First-principles data

crystal	system	method	remark	shortest bond from adsorbate N to surface Hf [Å]	largest change in C-N bond length on adsorption [Å]
pyridine adsorbed on bare amorphous HfO2	coverage 0.84 per nm², intact	r2SCAN+rVV10	one small patch, and a learned potential made the glass	2.32	0.012